A Pb_Nb center in trigonal niobium boride NbB₂ (No. 164) (on 1 of 18 sublattice sites) was studied in DFT-r2SCAN, where its density of electronic states g(E) within roughly 0.4 eV on either side of the Fermi level equals 0.332 states/eV per atom.

Within DFT-r2SCAN, orthorhombic RuW₃Ni₂Cu₂Al₈ (No. 69) is found to have a density of electronic states g(E) within roughly 0.4 eV on either side of the Fermi level of 0.476 states/eV per atom.

an orthorhombic VWGeSi₃(010) slab (No. 38) (6.8 Å thin film) was studied in DFT-r2SCAN (remark: doubtful: the cells may be in different spin or electronic states, so their differences needn't come from the stated change), where its density of electronic states g(E) within roughly 0.2 eV on either side of the Fermi level equals 0.409 states/eV per atom.

Ag3Cu (P-6m2) was studied in DFT-r2SCAN, where its density of electronic states g(E) within roughly 0.2 eV on either side of the Fermi level equals 0.278 states/eV per atom and its Fermi-surface average of vF equals 13.01 10⁵ m/s.